HSE06 run on Ta₃V₂Mo₄ in P3̄m1, No. 164 finished: calculated E_gap = 0.00 eV
PBEsol run on ZrTiCrC in P-6m2 finished: volume per atom = 14.0 A^3/atom
PBEsol run on LiGaCl₃Br in P1, No. 1 finished: volume per atom = 28.4 A^3/atom
rev-vdW-DF2 run on ZrWSe₂Te₂ in P3̄m1, No. 164 finished: volume per atom = 24.5 A^3/atom
PBEsol run on Mg₄IrNiIn₂ in P6̄m2, No. 187 finished: calculated E_gap = 0.00 eV
r²SCAN+rVV10 run on CF₃I in Cmce, No. 64 finished: hole conductivity effective mass (directional harmonic mean) = 1.699 m_e
PBEsol run on La₂PdZnAs₂O₂ in P4̄m2, No. 115 finished: volume per atom = 18.1 A^3/atom
PBEsol run on CaNa2Se2 in P-3m1 finished: volume per atom = 25.2 A^3/atom
r2SCAN run on L12 Fe3Ga in Pm-3m, +2% uniaxial strain along [110], other dimensions held finished: average nearest-neighbour interatomic distance = 2.575 Å, shortest bond length from Fe to its first coordination sphere = 2.575 Å, longest Fe–neighbour distance in the first coordination sphere = 2.626 Å
HSE06 run on GdCuO₂ in R3̄m, No. 166 finished: calculated E_gap = 3.88 eV
r2SCAN run on VMo₃ in Fm3̄m, No. 225, external pressure of 5 GPa finished: volume per atom = 14.8 A^3/atom
PET-MAD-S 1.6 (machine-learned potential) run on Cs₂NaBi in P6₃/mmc, No. 194 finished: volume per atom = 48.2 A^3/atom